DFT results

Task: estimate the PBE0 result for FeBr2 (P-3m1).
Answer: lattice constant a 3.794 Å and lattice constant c 7.073 Å
Experimentally, FeBr2 (P-3m1) has a = 3.74, c = 6.171 Å (hexagonal).

Q: What does rVV10 give for sursassite Mn2Al3Si3O11(OH)3?
A: The formation energy is -2.44 eV/atom.

Task: estimate the PET-OMat (a learned potential that was trained on PBE), at its own relaxed structure and not DFT's result for LaAu (Pnma, no. 62).
Answer: formation energy -0.85 eV/atom

Task: estimate the evGW0 result for K3B6O10Br (R3m, no. 160) (r²SCAN-relaxed geometry).
Answer: calculated band gap 8.93 eV